Computed values

LaYTl₂S₄ (P2/m, No. 10) by HSE → calculated widest gap near the Fermi level 2.271 eV, calculated gap between filled and empty levels 2.271 eV
InGaTe₃ (100) (C2, No. 5), t_film = 6.4 Å by HSE → calculated band gap 1.19 eV
Ti₃Fe₅RuGe₃ (Imm2, No. 44) by HSE → calculated band gap 1.61 eV
Sr₃IrN₃ (P6₃/m, No. 176), C-on-N substitution, 1/12 substitution by HISS (remark: doubtful: the cell isn't fully relaxed) → density of states within about 0.4 eV of the Fermi level 0.155 states/eV per atom
MgS (101̄0) (P6₃mc, No. 186), t_film = 10.4 Å by HSE06@PBE → calculated smallest direct gap 1.479 eV
Y6Rh5Ga (Immm), (001) surface, 14.5 Å film by N12 (remark: doubtful: it includes the strain energy of another functional's geometry) → surface energy 1.37 J/m²
SnHgS₂ (010) (P1̄, No. 2), t_film = 10.4 Å by r²SCAN → surface energy 0.39 J/m²
TiNiSi4 (C2/m), neutral Ti vacancy, 36-atom cell, from the pure elements by GGA-PBEsol → defect formation energy 2.97 eV
SrBi2O4 (C2/m), Cd substituting for Bi (site 1 of 2), 1 in 8 by r2SCAN+rVV10 (remark: doubtful) → lattice constant c 6.001 Å, mean distance from the doped site to its 4 nearest neighbours 2.196 Å
Zr2CoGe2 (C2/m) by r2SCAN+rVV10 → energy of formation -0.78 eV per atom
ordered ZnS₀.₂₅Se₀.₇₅ (P4̄3m, No. 215), Sb-on-S substitution, 1/4 substitution by PET-OMat-S (machine-learned potential) → substitution energy 2.43 eV
KNa2Au3As2 (R-3m), Pb substituting for Na, 1 in 8 by GGA-PBEsol → substitution energy 1.39 eV
BaRhIrSn₂ (I4̄m2, No. 119) by GGA-PBEsol → lowest optical phonon at the zone centre (negative if imaginary) 80.50 cm⁻¹
Sb₂WO₆ (C2/m, No. 12) by GGA-PBEsol → mean electron mass 0.93 electron masses
Mg8Ga (I4/mmm), Cd substituting for Ga, 1 in 8 by r²SCAN → lattice constant a 9.427 Å, lattice constant c 4.381 Å, mean distance from the doped site to its 12 nearest neighbours 3.111 Å, change in volume per atom 0.445 %
HfZrTiS₆ (P3m1, No. 156), N-on-S substitution (site 1 of 6), 1/24 substitution by DD-r2SCANH (remark: doubtful) → calculated widest gap near the Fermi level 0.574 eV, net spin moment of the cell 0.500 μB, largest spin moment on one atom 0.111 μB